Simulation summary

1. RbK2WS4 [I-42m]: r2SCAN+SOC (remark: doubtful: the cell and its end members may not have kept one structure) energy of mixing ΔE_mix (reference states: K3WS4 and Rb3WS4, both in space group I-43m) 0.613 meV atom⁻¹